With r²SCAN+U, we obtain for Cr2RuO6 [P42/mnm] a net spin moment of 0.2 μB per atom.
With r2SCAN, we obtain for BeSc2B3 [P6/mmm, #191] a net spin moment of 0.0 μB per atom.